Relaxed structures from a DFT study of the gas-phase silylation YCl3 + Si2Cl6 → Y(SiCl3)Cl2 + SiCl4

They can include metastable forms and fragments. Learned potentials proposed many of the starting structures.

A free molecule (5 Cl, 1 Si and 1 Y atoms, singlet), relaxed in ωB97X-D3(BJ):
7
pbc="F F F"
Y -1.031 0.381 -1.004
Cl -3.158 1.218 -0.183
Cl -0.836 -0.542 -3.242
Cl 1.12 1.45 0.012
Si 0.713 -0.662 0.923
Cl 2.492 -1.603 0.571
Cl 0.7 -0.242 2.923

The reactants' complex (9 Cl, 2 Si and 1 Y atoms, singlet), relaxed in ωB97X-D3(BJ):
12
pbc="F F F"
Y 0.657 2.291 -0.527
Cl 0.752 4.076 1.143
Cl 2.295 0.454 -0.333
Cl 0.355 3.288 -2.741
Cl -0.594 0.959 1.702
Si -0.301 -1.079 1.442
Cl -1.836 -1.955 2.426
Cl 1.428 -1.667 2.268
Si -0.551 -1.531 -0.829
Cl 0.991 -2.456 -1.713
Cl -2.221 -2.648 -1.066
Cl -0.974 0.269 -1.773

A free molecule (5 Cl, 1 Si and 1 Y atoms, singlet), relaxed in ωB97X-D3(BJ):
7
pbc="F F F"
Y 0.024 0.886 0.29
Cl 1.955 2.058 1.201
Cl -1.866 2.407 0.249
Cl -1.285 -1.346 0.988
Si -0.113 -2.244 -0.748
Cl 1.733 -1.375 0.042
Cl -0.449 -0.385 -2.022
